Computed values

When Cr at the Mn position (Cr_Mn) in lead manganese oxide (PbMnO4) (Cmmm) (1-in-4 doping, with -1.2% equibiaxial strain parallel to (001), a {001} plane of the underlying tetragonal lattice) is calculated with DFT-PBE, the ΔE_sub is -0.58 eV. When Bi at the Te position (Bi_Te) in ordered HgS0.5Te0.5 (R3m) (site fraction 1/7) is calculated with LAK (remark: doubtful: it includes the strain energy of another functional's geometry), the ΔE_sub is 1.25 eV. When Y at the Ba position (Y_Ba) in ordered Ba0.5Sr0.5O (P4/mmm) (site fraction 1/8) is calculated with vdW-DF-cx (remark: doubtful: it includes the strain energy of another functional's geometry), the ΔE_sub is -1.04 eV. We ran DFT-PBEsol on Ge at the Si position (Ge_Si) in samarium manganese silicide (SmMn2Si2) (I4/mmm) (site fraction 1/10) and found that its ΔE_sub is 0.28 eV. When Al substituting for Si in GeSi2N4 (I-42d) (1 in 8) is calculated with DFT-PBEsol, the ΔE_sub is 1.25 eV. When Cl at the S position (Cl_S) in CoSbS (P2_13) (site fraction 1/8) is calculated with PET-OMat-S (machine-learned potential), the ΔE_sub is 0.62 eV. When Sr at the Ba position (Sr_Ba) in barium platinum silicide (BaPtSi3) (I4mm) (site fraction 1/5) is calculated with PET-OMAD-S (machine-learned potential), the ΔE_sub is -0.17 eV. When Te substituting for I in KI (Pm-3m) (1 in 16) is calculated with PBE+D4 (remark: doubtful: it includes the strain energy of another functional's geometry), the ΔE_sub is 2.86 eV. We ran DFT-r2SCAN on Br substituting for Te in rock-salt LaTe (Fm-3m) (1 in 16) and found that its ΔE_sub is 0.68 eV. When Te at the As position (Te_As) in InGa2P2As (I-4m2) (site fraction 1/5) is calculated with DFT (LDA) (remark: doubtful: it includes the strain energy of another functional's geometry), the ΔE_sub is 1.03 eV. When Si at the Ga position (Si_Ga) (site 2 of 2) in ordered In0.375Ga0.25Al0.375N (P3m1) (site fraction 1/6) is calculated with DFT-r2SCAN, the ΔE_sub is -0.22 eV. We ran DFT-PBE on Cs at the K position (Cs_K) in potassium tungsten chloride (K2WCl6) (Fm-3m) (site fraction 1/8) and found that its ΔE_sub is -0.23 eV.